At the revPBE level, α-cristobalite SiO2 (space group P41212, tetragonal) (remark: doubtful: it includes the strain energy of another functional's geometry) shows an energy relative to the P6522 phase of -3.15 meV/atom.